spinel nickel cobalt sulfide / GGA-PBE / density of states within about 0.4 eV of the Fermi level: 0.531 states/eV per atom
tetragonal PbTiBa2O6 (space group P4/mmm) / GGA-PBE / hole mass (harmonic mean over directions): 1.323 m_e
Mn6AlIn (space group Pm-3) / SevenNet-l3i5 (machine-learned potential) / bulk modulus: 128 GPa
orthorhombic Sn2CGe (space group Pmn21) / GGA-PBEsol / volume: 21.4 Å³/atom
BiSbS3 (space group R3m), -1.5% uniaxial strain along [1-100] / MACE-MPA-0+D3(BJ) (machine-learned potential) / volume: 24.7 Å³/atom
alpha-Si3N4 (space group P31c), -2.4% uniaxial strain along [0001] / GGA-PBE (remark: doubtful) / hole mass (harmonic mean over directions): 1.281 m_e / energy relative to the unstrained cell: 7.693 meV/atom
orthorhombic Ti3CN2 (space group Immm), ε_biax = +2.4% in the (010) plane / GFN1-xTB (tight binding) / energy relative to the unstrained cell: 13.62 meV/atom / mean in-plane stress, positive in tension: 8.922 GPa
tetragonal ZnFeCs6Cl10 (space group I-42m) / GGA-PBEsol / volume: 33.2 Å³/atom
hexagonal K2NCl (space group P-6m2) / PET-MAD-S 1.6 (machine-learned potential) / formation energy: -1.11 eV/atom
beta-AuMn, ε_biax = -1.5% in the (111) plane / AM05 / magnetic moment: 0.00 μB/atom
hexagonal MoSeTe (space group P-6m2), ε_biax = -1.5% in the (0001) plane / PBE+D3(BJ) / strain normal to the (0001) plane: 0.657 %
SnSSe, two-dimensional structure / GGA-PBE / formation energy: -0.34 eV/atom